First-principles data

* orthorhombic OsB2, neutral boron vacancy, B-rich environment, 24 atoms per supercell: PET-OMAD-S (machine-learned potential) formation energy 1.50 eV
* Al3Ni (Pm-3m): MACE-MPA-0 (machine-learned potential) energy of mixing from Al and Ni in the Fm-3m structure -221.8 meV/atom
* tetragonal LaC2 (I4/mmm), (001) surface, 19.6 Å film: DFT-PBEsol calculated band gap 0.00 eV; vs measured: bulk LaC2 (tI6 (CaC2 type), I4/mmm): band gap = 0 eV (a metal, no gap)
* trigonal InAl5Ag6O12 (P-31m): DFT-PBEsol volume 11.5 Å³ per atom
* tetragonal GaHf2 (I4/mcm): DFT-PBE lattice constant a 6.733 Å, lattice constant c 5.295 Å; vs measured: a = 6.686, c = 5.295 Å (Al2Cu type)
* 1T-HfSe2, atomically thin sheet, 2-layer: MACE-MPA-0+D3(BJ) (machine-learned potential) cleavage energy 0.48 J/m²
* wurtzite GaAs(10-10) slab (P63mc), 13.7 Å thin film: HSE06@PBE calculated band gap 1.50 eV; vs measured: bulk GaAs (sphalerite, F-43m): band gap = 1.43 eV (at Γ)
* Cd2HgZnTe4 (P3m1), neutral Hg-on-Cd antisite (site 2 of 2), 32-atom cell, from the pure elements: DFT-PBEsol formation energy 0.50 eV